Simulation summary

PBEsol predicts that a (110)-oriented surface of CsCl-type RuV (16.8 Å thick film) has a surface energy of 2.60 J/m2. PBEsol predicts that a (100)-oriented surface of GaNi2Ca2C (space group Immm) (6.0 Å thick film) has a surface energy of 1.44 J/m2. HSE06 predicts that a (10-10)-oriented surface of NiZrGe (space group P63mc) (14.1 Å thick film) (remark: doubtful: it includes the strain energy of another functional's geometry) has a surface energy of 2.37 J/m2. MS0 predicts that a (110)-oriented surface of Al3Fe4Si (space group P4/mmm) (9.9 Å thick film) (remark: doubtful: it includes the strain energy of another functional's geometry) has a surface energy of 2.29 J/m2. r2SCAN predicts that the (001) surface of KCl2 (space group C2/m) (8.8 Å film) has a surface energy of 0.20 J/m2. vdW-DF3-opt2 predicts that the (11-20) surface of Ta2NbWC2 (space group P3m1) (4.6 Å film) (remark: doubtful: it includes the strain energy of another functional's geometry) has a surface energy of 3.59 J/m2. MACE-MPA-0 (machine-learned potential) predicts that a (10-10)-oriented surface of Ga3IrMg3Ge2 (space group P-62m) (17.7 Å thick film) has a surface energy of 0.70 J/m2. HSE06 predicts that the (11-20) surface of Hf2NiCu3Al2 (space group P3m1) (10.4 Å film) (remark: doubtful: it includes the strain energy of another functional's geometry) has a surface energy of 2.07 J/m2. LDA gives a (001)-oriented surface of Cu2Pd (space group I4/mmm) (13.4 Å thick film) (remark: doubtful: it includes the strain energy of another functional's geometry) a surface energy of 2.11 J/m2. r²SCAN+SOC gives a (100)-oriented surface of WTa2Zr2C5 (space group C2/m) (18.4 Å thick film) (remark: doubtful: it includes the strain energy of another functional's geometry) a surface energy of 3.26 J/m2. LDA predicts that a (010)-oriented surface of Ti2Zr3N5 (space group Immm) (8.9 Å thick film) (remark: doubtful: it includes the strain energy of another functional's geometry) has a surface energy of 1.77 J/m2. MACE-MPA-0 (machine-learned potential) predicts that a (010)-oriented surface of NiFeB2 (space group P21/m) (7.5 Å thick film) has a surface energy of 2.57 J/m2. PBEsol gives a (101)-oriented surface of GaCu2La2 (space group P4/mbm) (3.5 Å thick film) a surface energy of 1.12 J/m2. LDA predicts that a (010)-oriented surface of HgMg2Se3 (space group Cc) (12.7 Å thick film) (remark: doubtful: it includes the strain energy of another functional's geometry) has a surface energy of 0.43 J/m2. r2SCAN predicts that a (010)-oriented surface of Mo13W2 (space group P-1) (12.8 Å thick film) (remark: doubtful: a label or description may not fit the structure that was computed) has a surface energy of 3.21 J/m2. PBEsol predicts that the (110) surface of TiMnCoGe (space group F-43m) (6.1 Å film) has a surface energy of 2.27 J/m2.